First-principles data

Ba3PbSn2O9 (P-3m1) was studied in MACE-MPA-0 (machine-learned potential), where its E_form equals -2.16 eV/atom.

Within DFT (r2SCAN), VRhCoNi (Pmmm) (using the VRhCoPt cell parameters) (remark: doubtful) is found to have a computed energy band gap of 0.00 eV.

Within hybrid DFT (HSE06), IrNi (I4_1/amd) is found to have an incompressibility of 311 GPa.

MgHf2Ni9 (P4/mmm) (+2.4% equibiaxial strain in (001), other strain components zero) was studied in DFT (r2SCAN), where its average nearest-neighbor distance ⟨dNN⟩ equals 2.602 Å, its shortest Ni–neighbor distance in the first coordination shell equals 2.585 Å and its maximum distance from Ni to its first-shell neighbors equals 2.657 Å.

Within r²SCAN+D3(BJ), SiHBr3 (P6_3) is found to have a lowest q = 0 optical phonon frequency ν_opt (minus sign if imaginary) of 32.05 cm-1.

Within DFT (r2SCAN), NbVRu3Si2 (R3m) (+1% biaxial strain parallel to (0001)) is found to have an energy difference ΔE with respect to the unstrained lattice of 3.792 meV per atom and a mean in-plane normal stress in the tension-positive convention of 4.218 GPa.

SrBi2O4 (C2/m) (under 2 GPa) was studied in r²SCAN+D3(BJ) (remark: doubtful), where its hole effective mass (harmonic mean over directions) equals 1.518 m0.

zinc titanium nitride (Pna2_1) was studied in DFT (PBEsol), where its hole effective mass (harmonic mean over directions) equals 1.412 m0.

Within DFT (PBEsol), Cu3Fe2Co (Pm) (under 6 GPa) is found to have a maximum distance from Fe to its first-shell neighbors of 2.544 Å and a relative change in volume ΔV/V0 of -3.194 %.

Within PBEsol+SOC, MnFeSe2 (P-4m2) (under uniaxial strain of -1.5% in the [001] direction) is found to have a magnetic moment of 0.87 μB/atom.

Within hybrid DFT (HSE06), Hf4Pt3Au (Pm) is found to have an E_form of -1.10 eV/atom.

As4TeO7 (P-1) was studied in rev-vdW-DF2, where its hole effective mass (harmonic mean over directions) equals 1.886 m0.